Randomly placed Ni vacancies in Ni3Al (Pm-3m) (2.9 per 100 lattice sites, or 4% of the Ni sites, begun with parallel moments) was studied in PBEsol, where its root mean square deviation (RMSD) of atomic positions from the lattice sites equals 0.03 angstrom and its ε₁,max over all cells, relative to the perfect crystal at equal volume, ±2 points equals 0.7 %.

Chemical (antisite) disorder in AlSc (Pm-3m) (chemical long-range order 0.00 (1 ordered, 0 random), spin-polarized from a ferromagnetic start) was studied in PBEsol (remark: the lattice partly rebuilt itself on relaxing; a cell changed shape, which a film might not allow; relaxed without spin), where its root mean square deviation (RMSD) of atomic positions from the lattice sites equals 0.76 angstrom and its ε₁,max over all cells, relative to the perfect crystal at equal volume, ±2 points equals 4.5 %.

Within PBEsol, chlorine atoms randomly occupying silicon lattice sites in RhSi (Pnma) (6.0 defects per 100 lattice sites, i.e. 12% of the Si sublattice) (remark: a cell changed shape, which a film might not allow) is found to have a root mean square deviation (RMSD) of atomic positions from the lattice sites of 0.14 angstrom and an ε₁,max over all cells, relative to the perfect crystal at equal volume, ±2 points of 4.9 %.

Randomly placed interstitial F atoms in Nb (Im-3m) (6.0 per 100 lattice sites) was studied in PBEsol, where its root mean square deviation (RMSD) of atomic positions from the lattice sites equals 0.17 angstrom, its ε₁,max over all cells, relative to the perfect crystal at equal volume, ±2 points equals 2.0 % and its average number of Nb neighbors per interstitial atom equals 5.7.

Within PBEsol, hafnium atoms randomly occupying silicon lattice sites in NiSi (Pnma) (3.1 defects per 100 lattice sites, i.e. 6% of the Si sublattice) (remark: many defects may have changed form on relaxing) is found to have a root mean square deviation (RMSD) of atomic positions from the lattice sites of 0.19 angstrom and an ε₁,max over all cells, relative to the perfect crystal at equal volume, ±2 points of 2.6 %.

Randomly placed Rh atoms on W sites in W (Im-3m) (12.0 per 100 lattice sites) was studied in PBEsol, where its root mean square deviation (RMSD) of atomic positions from the lattice sites equals 0.07 angstrom and its ε₁,max over all cells, relative to the perfect crystal at equal volume, ±2 points equals 0.2 %.

Germanium atoms randomly occupying aluminum lattice sites in AlRu (Pm-3m) (11.8 defects per 100 lattice sites, i.e. 24% of the Al sublattice) was studied in PBEsol, where its root mean square deviation (RMSD) of atomic positions from the lattice sites equals 0.04 angstrom and its ε₁,max over all cells, relative to the perfect crystal at equal volume, ±2 points equals 0.2 %.

Within PBEsol, magnesium atoms randomly occupying aluminum lattice sites in AlNi (Pm-3m) (25.0 defects per 100 lattice sites, i.e. 50% of the Al sublattice) is found to have a root mean square deviation (RMSD) of atomic positions from the lattice sites of 0.10 angstrom and an ε₁,max over all cells, relative to the perfect crystal at equal volume, ±2 points of 0.6 %.